DFT results

r2SCAN+rVV10 gives the band of the wag of BH2 bonded to Ge and Si (mixed with the bend of SiH bonded to B and two Si; the higher in wavenumber of 2 such; one mode per cell) at the reacting site after the step BH3(g) → BH2* + H* (at the two atoms of one dimer (bare Si and bare Ge)) on otherwise H-terminated Si(001)-2×1 (cell area 2.4 nm²) (remark: not checked against measurements; this method's intensities are noisy on Si and Ge, and weak ones by twofold or more; the product may have lower forms) an infrared intensity (per cell, field normal to the surface) of 3.6 km/mol.

rev-vdW-DF2 gives the band of the twist of SiH2 bonded to I and N (mixed with the bend of NH bonded to two Si; skeletal bend at SiH2 bonded to I and N; one mode per cell) at the reacting site after the step N-H* + SiH2I2 → N-SiH2I* + HI on β-Si3N4(0001) with 6.0 NH2 and 6.0 NH per nm² (1.5 nm² cell) (remark: not checked against measurements; the product may have lower forms) an infrared intensity (per cell, field normal to the surface) of 37 km/mol.

DFT (PBEsol) predicts that the band of the O-H stretch of OH bonded to Si (the higher in wavenumber of 2 such; one mode per cell) at the reacting site after the step O-H* + SiH2I2 → O-SiH2I* + HI on SiO2(101) (α-cristobalite, 4.9 single silanols/nm²) (cell area 1.6 nm²) (remark: not checked against measurements; the product may have lower forms; rough, from few k-points) has an infrared intensity (per cell, summed over both in-plane directions) of 1.8 km/mol.

r2SCAN+rVV10 gives the band of the antisymmetric C-H stretch of CH3 bonded to C (2 modes per cell) at the reacting site after the step EtSH → SEt* + H* (EtSH dissociates at a bond to H) on bare Co(0001) (0.8 nm² cell) (remark: not checked against measurements; the product may have lower forms) an infrared intensity (per cell, field normal to the surface) of 9.9 km/mol.

DFT (PBEsol) predicts that the band of the antisymmetric deformation of CH3 bonded to Si (mixed with the antisymmetric deformation of CH3 bonded to Al and Si; 4 modes per cell) at the reacting site after the step SiMe3(NMe2) → SiMe3* + NMe2* on bare AlN(10-10) (cell area 0.9 nm²) (remark: not checked against measurements; the product may have lower forms) has an infrared intensity (per cell, field normal to the surface) of 3.5 km/mol.

r2SCAN+rVV10 predicts that the band of the O-H stretch of hydrogen-bonded OH bonded to two Al (the 3rd highest in wavenumber of 3 such; one mode per cell) at the reacting site after the step O-H* + SiMe3Cl → O-SiMe3* + HCl on hydroxylated α-Al2O3(0001), with 15.3 bridging OH per nm² (1.4 nm² cell) (remark: not checked against measurements; the product may have lower forms) has an infrared intensity (per cell, field normal to the surface) of 0.5 km/mol.

DFT (PBEsol) predicts that the band of the antisymmetric stretch of H bonded to two Ga (mixed with the symmetric stretch of H bonded to two Ga; one mode per cell) at the reacting site after the step H2O(g) → OH* + H* (at an adatom and the nearest rest atom (bare Ga and bare Ga)) on clean GaN(0001)-2×2 with Ga adatoms (1.0 nm² cell) (remark: not checked against measurements; the product may have lower forms) has an infrared intensity (per cell, field normal to the surface) of 9.8 km/mol.

rev-vdW-DF2 predicts that the band of the antisymmetric deformation of CH3 bonded to C (2 modes per cell) at the reacting site after the step O-H* + ZnEt2 → O-ZnEt* + C2H6 on hydroxylated m-HfO2(-111) (2.3 terminal OH and 2.3 μ-OH per nm²) (cell area 1.3 nm²) (remark: not checked against measurements; the product may have lower forms) has an infrared intensity (per cell, field normal to the surface) of 1.3 km/mol.

r2SCAN+rVV10 gives the band of the O-H stretch of hydrogen-bonded OH bonded to two Ga (the 3rd highest in wavenumber of 4 such; 2 modes per cell) on hydroxylated β-Ga2O3(010) bearing 5.8 terminal OH and 5.8 μ-OH per nm² (cell area 1.4 nm²) (remark: not checked against measurements; noisy force constants) an infrared intensity (per cell, field normal to the surface) of 110 km/mol.

DFT (PBEsol) predicts that the band of the rock of CH3 bonded to C (mixed with the rock of CH2 bonded to C and N; the 3rd highest in wavenumber of 4 such; one mode per cell) at the reacting site after the step Ge-H* + Hf(NEtMe)4 → Ge-Hf(NEtMe)3* + HNEtMe on H–Ge(100)(2×1) with one Ge–H bond per dimer atom (cell area 1.3 nm²) (remark: not checked against measurements; the product may have lower forms; rough, from few k-points) has an infrared intensity (per cell, summed over both in-plane directions) of 3.4 km/mol.

DFT (PBEsol) gives the band of the bend of SiH bonded to Ge and two Si (2 modes per cell) at the reacting site after the step SiH2Cl2(g) → SiHCl2* + H* (at the two atoms of one dimer (bare Si and bare Si)) on clean Si0.75Ge0.25(001)-2×1 (cell area 2.4 nm²) (remark: not checked against measurements; the product may have lower forms; rough, from few k-points) an infrared intensity (per cell, summed over both in-plane directions) of 550 km/mol.

DFT (PBEsol) predicts that the band of the bend of SH bonded to three Zn (mixed with the rock of SH2 bonded to Zn; bend of SH bonded to Zn; 5 modes per cell) on zincblende ZnS(110) surface with one H2S adsorbed per surface Zn atom and 1/3 of the molecules dissociated to SH + H (cell area 1.2 nm²) (remark: not checked against measurements; rough, from few k-points) has an infrared intensity (per cell, summed over both in-plane directions) of 89 km/mol.

r2SCAN+rVV10 gives the band of the antisymmetric deformation of CH3 bonded to N (the lower in wavenumber of 2 such; 2 modes per cell) at the reacting site after the step Hf(NMe2)4 → Hf(NMe2)3* + NMe2* on bare Ru(0001) (1.0 nm² cell) (remark: not checked against measurements; the product may have lower forms) an infrared intensity (per cell, field normal to the surface) of 0.9 km/mol.

rev-vdW-DF2 gives the band of the skeletal bend at Mo bonded to Cl, two O and Si (mixed with the Mo-Cl stretch of Cl bonded to Mo; one mode per cell) at the reacting site after the step Si-H* + MoO2Cl2 → Si-MoO2Cl* + HCl on Si0.5Ge0.5(100)-(2×1), with one H on each dimer atom (1.2 nm² cell) (remark: not checked against measurements; one random arrangement of the alloy; the product may have lower forms) an infrared intensity (per cell, field normal to the surface) of 0.0 km/mol.